DFT results

We ran PBE0-D3(BJ)//ωB97X-D3(BJ) on I atom elimination from SiF2I2 upon gas-phase electron capture to leave the SiF2I⁻ anion (remark: not checked against measurements) and found that its thermodynamic threshold (T = 0 K) is 0.38 eV. When the gas-phase dissociative electron attachment e⁻ + ZnPh2 → ZnPh + Ph⁻ is calculated with ωB97M-V//ωB97X-D3(BJ) (remark: not checked against measurements), the thermodynamic threshold (T = 0 K) is 2.45 eV. We ran PBE0-D3(BJ)//ωB97X-D3(BJ) on the gas-phase dissociative electron attachment e⁻ + BMe2(NMe2) → BMe2⁻ + NMe2 (remark: not checked against measurements) and found that its thermodynamic threshold (T = 0 K) is 5.20 eV. When the gas-phase dissociative ionization e⁻ + SiCl(OMe)3 → SiCl(OMe)2⁺ + OCH3 + 2 e⁻ is calculated with r2SCAN-D4//ωB97X-D3(BJ) (remark: not checked against measurements), the thermodynamic threshold (T = 0 K) is 11.68 eV. When the gas-phase ion-pair formation e⁻ + SnMe3(CH2SiMe3) → SnMe3⁻ + CH2SiMe3⁺ (rearranged) + e⁻ is calculated with B2GP-PLYP-D3(BJ)//ωB97X-D3(BJ) (remark: not checked against measurements), the thermodynamic threshold (T = 0 K) is 7.93 eV. We ran B2GP-PLYP-D3(BJ)//ωB97X-D3(BJ) on the gas-phase ion-pair formation e⁻ + Mo(allyl)(CO)2 → Mo(allyl)(CO)⁻ + CO⁺ + e⁻ (remark: not checked against measurements; a ground state's spin is unsure; spin-contaminated) and found that its thermodynamic threshold (T = 0 K) is 15.04 eV. When the dissociative (e,2e) reaction of gas-phase SeOBr2 leading to neutral SeBr2 and the O⁺ ion is calculated with ωB97M-V//ωB97X-D3(BJ) (remark: not checked against measurements), the thermodynamic threshold (T = 0 K) is 17.17 eV. When the dissociative (e,2e) reaction of gas-phase WF4(OH) leading to neutral WF3(OH) and the F⁺ ion is calculated with PBE0-D3(BJ)//ωB97X-D3(BJ) (remark: not checked against measurements), the thermodynamic threshold (T = 0 K) is 22.31 eV.